[r2SCAN] IrV2S4 (space group C2/m): net magnetization = 0.00 μB/atom
[r2SCAN] SrMnZr2N4 (space group Cmcm): net magnetization = 0.00 μB/atom
[r2SCAN] Ni3CuO (space group Pm-3m): net magnetization = 0.00 μB/atom
[r2SCAN] Fe4RhIr3 (space group Pmmm): net magnetization = 0.00 μB/atom
[r2SCAN] Sr5Ag2Zn (space group I4/mcm): net magnetization = 0.01 μB/atom
[r2SCAN+U] ZnNiAlO4 (space group C2/c): net magnetization = 0.00 μB/atom
[r2SCAN+rVV10] K2RhCl6 (space group Fm-3m): net magnetization = 0.11 μB/atom
[r2SCAN+U] BaNi(SO4)2 (space group C2/m): net magnetization = 0.00 μB/atom
[r2SCAN+rVV10] PuF4 (space group Fmmm): net magnetization = 0.00 μB/atom
[r2SCAN] Ti2FeAl (space group P4/mmm): net magnetization = 0.10 μB/atom
[r2SCAN+U+rVV10] Cs3TiBr6 (space group C2/c): net magnetization = 0.10 μB/atom
[r2SCAN] Ti5IrPt4 (space group P4/mmm): net magnetization = 0.00 μB/atom
[r2SCAN] W2MnFe3 (space group P63/mmc): net magnetization = 0.35 μB/atom
[r2SCAN+U] MgMn2SnO6 (space group R3): net magnetization = 0.80 μB/atom
[r2SCAN] CrMn3N (space group Pmn21): net magnetization = 0.05 μB/atom
[r2SCAN+U] Ba2MnHfO6 (space group Fm-3m): net magnetization = 0.00 μB/atom
[r2SCAN+rVV10] La2YFeBi (space group P4/mmm): net magnetization = 0.00 μB/atom
[r2SCAN] Ag3SeF8 (space group C222): net magnetization = 0.00 μB/atom
[r2SCAN+U] Y6PuO12 (space group R-3): net magnetization = 0.00 μB/atom
[r2SCAN] K2CrPu3O12 (space group C2/m): net magnetization = 0.44 μB/atom
[r2SCAN] LaFe12B6 (space group R-3m): net magnetization = 1.36 μB/atom
[r2SCAN+U] Li3Cr3TiO8 (space group R-3m): net magnetization = 0.00 μB/atom
[r2SCAN+U] NaBaNpCl6 (space group P-31c): net magnetization = 0.44 μB/atom
[r2SCAN+U] AgCoF3 (space group C2/m): net magnetization = 0.00 μB/atom
[r2SCAN+U] Ac2FeNpO8 (space group P-1): net magnetization = 0.25 μB/atom
[r2SCAN] BaMg2RhIn (space group P4/mmm): net magnetization = 0.09 μB/atom
[r2SCAN] Ni3VSe3S (space group R3m): net magnetization = 0.36 μB/atom
[r2SCAN] La2PtAl (space group Amm2): net magnetization = 0.13 μB/atom
[r2SCAN+U] Na2TiVO5 (space group Cmc21): net magnetization = 0.11 μB/atom
[r2SCAN] LiNiU2S5 (space group Cmc21): net magnetization = 0.00 μB/atom
[r2SCAN+rVV10] K2YUSe4 (space group P2/m): net magnetization = 0.00 μB/atom
[r2SCAN] Hf2V4Zn3C3 (space group C2/c): net magnetization = 0.07 μB/atom